DFT results

crystal, system, method, remark, result
AlN(0001) surface with three quarters of its outermost Al atoms capped by OH and the remainder by H2O, "etch step *Al + *OH + HF(g) + H2O(g) → *Al-F + H2O(g) + H2O(g) (HF turning OH into H2O, with H2O as the proton's relay), 1.00 nm² surface cell", RPBE//r2SCAN+rVV10, "not checked against measurements; the polar slab has an unscreened field; the surface is metastable, as it has a lower form", energy of co-adsorption of both molecules prior to reaction (exothermic negative) -0.43 eV; net energy change from separated reactants to separated products at the best site located -0.62 eV
amorphous SiO2 with an OH coverage of 4.1 nm⁻², "etch step (*O)2SiF2 + HF(g) + H2O(g) → (*O)SiF3 + *OH + H2O(g) (HF breaking the Si-O back bond, with H2O as the proton's relay; once the site has reacted with 1 HF), starting geometry around one Si atom: Si-F bonds of 1.57 and 1.57 Å, Si-O bonds of 1.61 and 1.61 Å, in a cell of 1.45 nm²", RPBE//r2SCAN+rVV10, "not checked against measurements; one patch of a glass that a learned potential made; one site of one small amorphous model; the surface is metastable, as it has a lower form", E_ads of both molecules together before reaction (negative if bound) -0.72 eV; reaction energy from the separated reactants to the separated products -0.68 eV; energy of the adsorbed product state with respect to the separated reactants -0.90 eV; desorption energy of the volatile product 0.22 eV
β-Si3N4(0001) with 6.0 Si-H and 6.0 NH per nm², "etch step (*N)2(*NH)SiH + HF(g) + H2O(g) → (*N)2(*NH)SiF + H2(g) + H2O(g) (HF replacing H, with H2O as the proton's relay), 1.50 nm² cell", r2SCAN+rVV10, not checked against measurements, E_ads of both molecules together before reaction (negative if bound) -1.03 eV; reaction energy from the separated reactants to the separated products -1.64 eV; energy of the adsorbed product state with respect to the separated reactants -2.02 eV; energy to desorb both gaseous products 0.38 eV
(111)-oriented germanium in which every top surface atom carries one H atom, "etch step (*Ge)3GeH + HF(g) + HF(g) → (*Ge)3GeF + HF(g) + H2(g) (HF replacing H, with a second HF as the proton's relay), 1.25 nm² surface cell", rev-vdW-DF2//r2SCAN+rVV10, not checked against measurements, energy of co-adsorption of both molecules prior to reaction (exothermic negative) -0.50 eV; reaction energy from separated reactants to separated products -0.42 eV; energy change on forming the adsorbed products from the separated reactants -0.90 eV; ΔE_des for removal of both gas-phase products 0.48 eV
"Si(111) with a full layer of Cl, one on each top Si atom", "etch step (*Si)3SiCl + H2O(g) + H2O(g) → (*Si)3Si(OH) + HCl(g) + H2O(g) (H2O replacing Cl, with a second H2O as the proton's relay), 1.15 nm² surface cell", ωB97M-V//r2SCAN+rVV10, not checked against measurements, E_ads of both molecules together before reaction (negative if bound) -0.45 eV; reaction energy from the separated reactants to the separated products 0.14 eV; energy of the adsorbed product state with respect to the separated reactants -0.45 eV; energy to desorb both gaseous products 0.59 eV
"InP(100)-(2×2), ending in P dimers with one H each", "etch step *In + *PH + HF(g) + NH3(g) → *In-F + *PH-H + NH3(g) (HF splitting its H-F bond over In and PH, with NH3 as the proton's relay), 1.39 nm² surface cell", HSE06-D3(BJ)//r2SCAN+rVV10, not checked against measurements, E_ads of both molecules together before reaction (negative if bound) -1.15 eV; reaction energy from the separated reactants to the separated products -0.35 eV; energy of the adsorbed product state with respect to the separated reactants -0.65 eV; desorption energy of the volatile product 0.30 eV
"fluorinated monoclinic HfO2(001), with 7.6 bridging F per nm²", "etch step *HfF2 + *O + HF(g) + H2O(g) → *HfF2-F + *O-H + H2O(g) (HF splitting its H-F bond over HfF2 and O, with H2O as the proton's relay), 1.06 nm² surface cell", rev-vdW-DF2//r2SCAN+rVV10, "not checked against measurements; the surface is metastable, as it has a lower form", E_ads of both molecules together before reaction (negative if bound) -1.85 eV; reaction energy from the separated reactants to the separated products -1.43 eV; energy of the adsorbed product state with respect to the separated reactants -2.05 eV; desorption energy of the volatile product 0.62 eV
H-covered 4H-SiC(0001) with one adatom bound to each topmost Si, "etch step (*C)2SiF2 + HF(g) + H2O(g) → (*C)SiF3 + *CH + H2O(g) (HF breaking the Si-C back bond, with H2O as the proton's relay; once the site has reacted with 1 HF), 0.98 nm² surface cell", rev-vdW-DF2//r2SCAN+rVV10, not checked against measurements; on the hexagonally stacked one of this polytype's two terraces, energy of co-adsorption of both molecules prior to reaction (exothermic negative) -0.71 eV